Calculated properties

low-cristobalite SiO2(101) with 4.9 NH2 per square nanometre, etch step (*O)2SiF2 + HF(g) + H2O(g) → (*O)SiF3 + *OH + H2O(g) (HF breaking the Si-O back bond, with H2O as the proton's relay; once the site has reacted with 1 HF), 1.63 nm² cell | HSE06-D3(BJ)//r²SCAN+rVV10 with a CCSD(T) cluster correction (remark: not checked against measurements; the surface is metastable, as it has a lower form) | co-adsorption energy of both molecules before reaction (negative if bound) -1.16 eV | reaction energy (from the separated reactants to the separated products) -0.14 eV | reaction energy (from the separated reactants to the adsorbed products, before desorption) -0.73 eV